optPBE-vdW predicts that the (010) surface of In2Al2AsSb3 (P1) (8.8 Å film) has a VBM depth below vacuum of 4.94 eV.